Calculated properties

gas-phase reaction RhH(CO)4 → Rh(CO)4 + H by a collision-limit estimate on ωB97M-V//PBE0-D3(BJ) with Lindemann falloff (remark: not checked against measurements) => decadic logarithm of the maximum rate coefficient in s⁻¹ at 300 °C in 100 Pa of N2 -9.6
gas-phase reaction Al(N(CH3)2)3 → Al(CH3NCH2)(N(CH3)2)2 + H by a collision-limit estimate on CCSD(T)//PBE0-D3(BJ) with Lindemann falloff (remark: not checked against measurements) => decadic logarithm of the maximum rate coefficient in s⁻¹ at 300 °C in 100 Pa of N2 -16.5
gas-phase reaction TaCl3 → TaCl2 + Cl by a collision-limit estimate on r²SCAN-D4//PBE0-D3(BJ) with Lindemann falloff (remark: not checked against measurements; a ground state's spin is unsure; the products need a change of spin) => decadic logarithm of the maximum rate coefficient in s⁻¹ at 300 °C in 100 Pa of N2 -28.5
gas-phase reaction Ir(hfac)(CO)2 → Ir(hfac)(CO) + CO, hfac: hexafluoroacetylacetonate by a collision-limit estimate on r²SCAN-D4//PBE0-D3(BJ) with Lindemann falloff (remark: not checked against measurements) => decadic logarithm of the maximum rate coefficient in s⁻¹ at 300 °C in 100 Pa of N2 -9.8
gas-phase reaction WO2Br2 → WO2Br + Br by a collision-limit estimate on ωB97M(2)//PBE0-D3(BJ) with Lindemann falloff (remark: not checked against measurements) => decadic logarithm of the maximum rate coefficient in s⁻¹ at 300 °C in 100 Pa of N2 -19.1
gas-phase reaction NbI3 → NbI2 + I by a collision-limit estimate on CCSD(T)//PBE0-D3(BJ) with Lindemann falloff (remark: not checked against measurements) => decadic logarithm of the maximum rate coefficient in s⁻¹ at 300 °C in 100 Pa of N2 -12.5
gas-phase reaction WOCl → WCl + O by a collision-limit estimate on r²SCAN-D4//PBE0-D3(BJ) with Lindemann falloff (remark: not checked against measurements) => decadic logarithm of the maximum rate coefficient in s⁻¹ at 300 °C in 100 Pa of N2 -56.2
gas-phase reaction AlH(CH3)Br → AlH(CH3) + Br by a collision-limit estimate on r²SCAN-D4//PBE0-D3(BJ) with Lindemann falloff (remark: not checked against measurements) => decadic logarithm of the maximum rate coefficient in s⁻¹ at 300 °C in 100 Pa of N2 -23.0
gas-phase reaction Al(C2H5)2F → Al(C2H5)(CH2)F + CH3 by a collision-limit estimate on r²SCAN-D4//PBE0-D3(BJ) with Lindemann falloff (remark: not checked against measurements) => decadic logarithm of the maximum rate coefficient in s⁻¹ at 300 °C in 100 Pa of N2 -9.5
gas-phase reaction CH2C(OH)CHCO → CH2C(CH)OH + CO by a collision-limit estimate on CCSD(T)//PBE0-D3(BJ) with Lindemann falloff (remark: not checked against measurements; a species has a lower, rearranged form; the products need a change of spin) => decadic logarithm of the maximum rate coefficient in s⁻¹ at 300 °C in 100 Pa of N2 -6.8
gas-phase reaction WOCl2 → WCl2 + O by a collision-limit estimate on r²SCAN-D4//PBE0-D3(BJ) with Lindemann falloff (remark: not checked against measurements; a ground state's spin is unsure) => decadic logarithm of the maximum rate coefficient in s⁻¹ at 300 °C in 100 Pa of N2 -53.2
gas-phase reaction SiCl3OCH(CH2N(CH3)2)(CH3) → CH3N(CH2)CH3 + SiCl3OCHCH3 by a collision-limit estimate on r²SCAN-D4//PBE0-D3(BJ) with Lindemann falloff (remark: not checked against measurements) => decadic logarithm of the maximum rate coefficient in s⁻¹ at 300 °C in 100 Pa of N2 -5.7